{"formula": "TiCp2 adsorbed on Si-terminated TiSi(210) (axes b < c < a)", "xc": "rev-vdW-DF2", "remark": "the surface itself rearranges", "net Bader charge on the adsorbate [e]": -0.01, "work function change on adsorption (one adsorbate per 1.95 nm²) [eV]": -0.70, "highest harmonic wavenumber of the adsorbate [cm-1]": 3149}
{"formula": "interstitial H at the (-111) twin boundary in monoclinic HfO2", "case": "charge -1, one solute atom per 1.32 nm²", "xc": "HSE", "remark": "not checked against measurements; no finite-size charge correction; the two grains differ in potential", "segregation energy from an interstitial site in bulk HfO2 (negative if bound) (most stable site) [eV]": -1.64}
{"formula": "β-Si3N4(0001) with surface densities of 6.0 nm⁻² for NH2 and 6.0 nm⁻² for NH", "case": "band of the antisymmetric Si-N stretch of NH bonded to two Si (the lower in wavenumber of 2 such; one mode per cell) at the reacting site after the step N-H* + Si(nPr)Cl3 → N-Si(nPr)Cl2* + HCl, 1.5 nm² cell", "xc": "r²SCAN+rVV10", "remark": "such values missed their lab check in r2SCAN+rVV10; the product may have lower forms; less sure, as it couples to atoms that were held", "harmonic wavenumber [cm-1]": 936}
{"formula": "amorphous phase of In-Ga-Zn-O with 3:1:1 cation stoichiometry", "case": "In atom (bonded to 6 O; 2.77 Å from the defect) at interstitial H (charge +1; as a hydroxyl; nearest metals In at 2.6 Å, Ga at 2.7 Å, In at 2.7 Å, In at 2.8 Å and In at 2.8 Å)", "xc": "r²SCAN", "remark": "such values missed their lab check, which had only other elements; a learned potential made the glass", "quadrupole coupling C_Q of ¹¹⁵In [MHz]": -116, "field-gradient asymmetry η": 0.35}
{"formula": "H loss from cyclic C(CHCH2)CHCHCHCH* to cyclic C(CHCH2)CCHCHCH* and adsorbed H on Al-terminated NiAl(100)", "xc": "rev-vdW-DF2", "remark": "this method missed its lab check", "activation barrier from the adsorbed reactant [eV]": 2.04}
{"formula": "hydroxylated α-Al2O3(0001) termination with 15.3 μ-OH/nm²", "case": "W atom (in Cl4W; bonded to 4 Cl, and to O of the surface) of the adsorbed product of the step O-H* + WCl5 → O-WCl4* + HCl, coverage 0.73 per nm²", "xc": "r²SCAN ΔSCF on r²SCAN+rVV10 geometries", "remark": "its lab check passed, but had no case like this; its calibration, in a metal, may not carry over; the product may have lower forms; less sure, as electrons probably drifted into a level that the hole pulls down; about the mean of a spin-split line; less sure for a transition metal in a compound", "core-level W 4f7/2 binding energy (from the vacuum level of the adsorbate-free surface, calibrated to one measured line) [eV]": 39.19}
{"formula": "bond-breaking step H2O* → OH* + H* on iodine-precovered molybdenum (110), 6.2 I nm⁻²", "case": "1.12 nm² cell", "xc": "RPBE//rev-vdW-DF2", "remark": "any barrier to entering the layer is left out", "energy of the transition state relative to the gas-phase reactant [eV]": 0.82}
{"formula": "V2N", "sg": "P-31m", "case": "interstitial O, most stable site, O next to 6 V and 2 N", "xc": "r²SCAN", "vibrational energy ħω of O in the fixed host (lowest of three modes) [meV]": 59, "vibrational energy ħω of O in the fixed host (middle of three modes) [meV]": 59, "vibrational energy ħω of O in the fixed host (highest of three modes) [meV]": 75}
{"formula": "H abstraction from adsorbed Ru(chd)(CO)3, giving Ru(cyclo[CH2CHCHCHCHCH])(CO)3* and H*, on ruthenium(10-15) bearing a CO precoverage of 5.9 nm⁻²", "case": "1.69 nm² cell, chd: 1,3-cyclohexadiene", "xc": "harmonic transition-state theory on rev-vdW-DF2", "remark": "this method missed its lab check on clean surfaces' barriers; an adsorbate's ring lies on the surface, and has nearly left its metal; an adsorbed state may be short-lived; the barrier may be far too high, as the path may not begin at the reactant's lowest pose", "log10 of the backward rate constant in s⁻¹ (300 °C, per site at unit coverages)": -9.0}
{"formula": "TaN", "sg": "P-6m2", "case": "bromine trapped by the nitrogen vacancy, Br next to 6 Ta and 8 N, including the vacancy's formation, Br taken from HBr with release of H2, removed N referred to the pure element", "xc": "r²SCAN", "remark": "not checked against measurements", "solution energy (without zero-point energy) [eV]": 8.92, "solution energy (with zero-point energy) [eV]": 8.95}
{"formula": "wurtzite AlN", "sg": "P63mc", "case": "Hf on Al's site next to Ti on Al's site, charge 0, spin 1, about C1 symmetry, nucleus: Ti with 4 N at 1.99 to 2.11 Å, part of the defect and with the most spin", "xc": "PBEsol on HSE06 geometries", "net spin on the atom (in its Voronoi cell) [electrons]": 1.099}
{"formula": "α-cristobalite SiO2(101) with 4.9 single silanols per nm²", "case": "band of the O-H stretch of OH bonded to Hf (the lower in wavenumber of 2 such; one mode per cell) at the reacting site after the step Hf-O-H* + SiH(NMe2)3 → Hf-O-SiH(NMe2)2* + HNMe2 (earlier: HfCl4 binds at O-H and loses Cl as HCl, then H2O replaces the grafted group's Cl with OH, releasing HCl (three times)), 1.6 nm² cell", "xc": "r²SCAN+rVV10", "remark": "the product may have lower forms", "mean length of the stretching bonds [Å]": 0.962, "Cartesian force constant between the bond's two atoms (along the bond) [eV/Å²]": 49.8}
{"formula": "W at the coincidence interface of Cu(111) with C-terminated 3C-SiC(-1-1-1)", "case": "one solute atom per 0.72 nm², matched at 13:9 surface cells, rotated by 13.9°, SiC strained by -1.4% and -1.4%", "xc": "r²SCAN", "remark": "not checked against measurements; an idealized interface, with no sites tried inside the SiC", "free-surface segregation energy from a substitutional site in bulk Cu (negative if bound) (solute on the Cu fracture surface) [eV]": -0.16}
{"formula": "intermediate of the gas-phase ligand exchange Ti(CH3)2Cp2 + AlCl3 → Ti(CH3)2CpCl + AlCpCl2", "case": "singlet, with both the old and the new bonds", "xc": "r²SCAN-D4//ωB97X-D3(BJ)", "remark": "not checked against measurements", "enthalpy at 298 K relative to the separated reactants [kJ/mol]": -16.5}
{"formula": "gaseous CF3OCHF2", "case": "name: difluoromethyl trifluoromethyl ether", "xc": "G0W0@ωB97X-D3(BJ)//ωB97X-D3(BJ)", "remark": "not checked against measurements", "binding energy of occupied level 8 (counted from the highest, with levels of like energy grouped) [eV]": 20.3, "binding energy of occupied level 9 (counted from the highest, with levels of like energy grouped) [eV]": 21.7, "binding energy of occupied level 10 (counted from the highest, with levels of like energy grouped) [eV]": 22.1, "binding energy of occupied level 11 (counted from the highest, with levels of like energy grouped) [eV]": 23.7, "binding energy of occupied level 12 (counted from the highest, with levels of like energy grouped) [eV]": 25.7, "binding energy of occupied level 13 (counted from the highest, with levels of like energy grouped) [eV]": 34.3}
{"formula": "Ga2O3 with an amorphous structure", "case": "Ga atom (bonded to 4 O; 2.99 Å from the defect) at an O vacancy with one H 2.3 Å away (charge -1; as H on metal; the missing O was bonded to 3 Ga; the metals nearest to the vacant site are Ga at 1.0 Å, Ga at 1.7 Å, Ga at 3.0 Å, Ga at 3.5 Å and Ga at 3.6 Å)", "xc": "r²SCAN", "remark": "such values missed their lab check; a learned potential made the glass; metals trap two of the electrons; includes a lasting rearrangement of the glass", "quadrupole coupling C_Q of ⁷¹Ga [MHz]": 11.7, "field-gradient asymmetry η": 0.44}
{"formula": "HfZrO4", "sg": "Pc", "case": "Ta on Hf's site next to a vacancy of O, polar orthorhombic phase, Hf and Zr in alternate (001) planes, charge 0, spin 1/2, on the O site with 2 Hf and 2 Zr at a mean 2.19 Å, about C1 symmetry, nucleus: Zr with 6 O at 2.07 to 2.36 Å, 3.27 Å from the atom with the most spin", "xc": "PBEsol on HSE06 geometries", "net spin on the atom (in its Voronoi cell) [electrons]": 0.086}
{"formula": "GaN(0001) with 0.75 ML F (relative to top-layer Ga)", "case": "ligand transfer F* + SiHCl(CH3)2 → Cl* + SiHF(CH3)2, which hands Cl to a top Ga atom (originally bonded to 3 N and 3 F), 1.40 nm² cell", "xc": "ωB97M-V//r²SCAN+rVV10", "remark": "not checked against measurements; the polar slab has an unscreened field", "energy of the most strongly bound state found (relative to the separated reactants) [eV]": -2.19}
{"formula": "HfO2 with an interfacial layer of SiO2 on Si0.75Ge0.25(001) strained to match silicon", "case": "Si atom (bonded to 3 Si at 2.35 to 2.37 Å and 1 Ge at 2.39 Å; 3.9 Å from the defect's centre; 7.3 Å into the Si0.75Ge0.25 from the Si0.75Ge0.25/SiO2 interface at the channel's upper face) at a Si vacancy (charge 0; spin moment 2 μB; 7.3 Å into the Si0.75Ge0.25 from the Si0.75Ge0.25/SiO2 interface at the channel's upper face) in a stack", "xc": "PBEsol ΔSCF on HSE06 geometries", "remark": "atoms' shifts narrowly missed their lab check; one small model of the interface; the alloy is an ordered stand-in; the mean of any spin-split line; the frozen core made Si's shifts 12% too large in test molecules", "core-level Si 2p binding-energy shift (relative to the same atom without the defect) [eV]": -0.16}
{"formula": "ligand redistribution SiH(CH3)3(g) + GeH4(g) → SiH2(CH3)2(g) + GeH3CH3(g)", "xc": "CCSD(T)//ωB97X-D3(BJ)", "remark": "not checked against measurements", "reaction enthalpy at 298 K [kJ/mol]": 14.6}
{"formula": "P vacancy near the pseudomorphic In0.5Ga0.5P/GaAs(001) interface", "case": "3.5 Å into the In0.5Ga0.5P from interface 1, at a site bonded to 2 Ga + 2 In", "xc": "HISS", "remark": "one site in one model; a metastable level in HSE06; includes a wider rearrangement of the stack; the same calculation in HSE06 missed its lab check", "transition level above valence band of GaAs (-1/-2) [eV]": 1.55}
{"formula": "HfSiO4", "sg": "I41/amd", "case": "Ti on Hf's site next to a vacancy of Si, charge -3, spin 1/2, about Cs symmetry, nucleus: Hf with 8 O at 1.92 to 2.36 Å, 4.5 Å from the atom with the most spin", "xc": "r²SCAN on HSE06 geometries", "remark": "the isotropic part lacks core polarization", "isotropic ¹⁷⁷Hf hyperfine coupling a [MHz]": 7.33, "axial ¹⁷⁷Hf hyperfine coupling b (A∥ = a + 2b) [MHz]": 0.80}
{"formula": "Al2SbAs", "sg": "P-4m2", "case": "tantalum replacing aluminum, an ordered alloy, with the pure elements as reservoirs", "xc": "rev-vdW-DF2 with HSE06 band edges", "remark": "not checked against measurements", "formation energy with Fermi level in mid gap [eV]": 2.96, "most stable charge with Fermi level in mid gap [e]": 1}
{"formula": "amorphous gallium zinc oxide with an atomic Ga:Zn ratio of 2:1", "case": "O atom (bonded to 2 Ga and 1 Zn; 3.56 Å from the defect) at interstitial H (charge -1; as a hydroxyl; nearest metals Ga at 2.4 Å, Zn at 2.4 Å, Zn at 2.5 Å, Ga at 3.0 Å and Ga at 3.4 Å)", "xc": "r²SCAN", "remark": "not checked against measurements; a learned potential made the glass; metals trap two of the electrons; includes a lasting rearrangement of the glass; without the cell's charged background, about 0.2 eV higher per unit of positive charge; with the core hole its sign may differ", "initial-state O 1s binding-energy shift (relative to its element's mean in the defect-free film) [eV]": 0.51, "initial-state O 1s binding-energy shift (relative to the same atom without the defect) [eV]": 0.62}